Cs4Te3S3 in P21/m
functional: r2SCAN+rVV10
largest acousto-optic figure of merit for longitudinal sound: 3528.26 10⁻¹⁵ s³/kg
largest Brillouin figure n⁷p²/ρv: 4809 10⁻⁹ m² s/kg
change of the mean refractive index with pressure: 148.07 10⁻³ per GPa
largest stress-optic coefficient: 408.63 per TPa